| Formula | System | Functional | Remark | Final translational energy E_f of scattered Xe [eV] | Xe energy retention on reflection [%] | Angle between the outgoing direction of the reflected Xe and the surface normal [degrees] | Angular deflection of the scattered xenon from its initial direction [degrees] |
|---|---|---|---|---|---|---|---|
| bare Pt(111) surface | one impact of a neutral 6.8 eV Xe atom, target at 0 K, bombarded at 30° to the normal, line of incidence 0.85 and 1.93 Å from two Pt atoms in the top surface plane | r²SCAN molecular dynamics | not checked against measurements; one trajectory, not a mean | 2.48 | 36.4 | 36 | 116 |